Computed values

transition-state theory on rev-vdW-DF2//r2SCAN+rVV10 predicts that RuO4 adsorbed on a full inhibitor layer of (dimethylamino)trimethylsilane (bound by SiMe3(NMe2) + H* → SiC3H9* + C2H7N; 2.8 per nm²), less one molecule per cell, on amorphous SiO2 with 4.1 OH per nm² (1.45 nm² cell, gas at 10 Pa) (remark: not checked against measurements; one patch of a glass that a learned potential made; the slab has a lower form; with estimated vibrations) has a log10 of the equilibrium fractional coverage by the intact molecule, ignoring reactions (250 °C) of -8.7.
transition-state theory on ωB97M-V//r2SCAN+rVV10 predicts that tricarbonyl(trimethylenemethane)ruthenium adsorbed on β-Si3N4(0001) with 6.0 OH and 6.0 NH per nm² (1.50 nm² cell, gas at 10 Pa) (remark: not checked against measurements; the slab has a lower form) has a log10 of the equilibrium fractional coverage by the intact molecule, ignoring reactions (250 °C) of -7.4.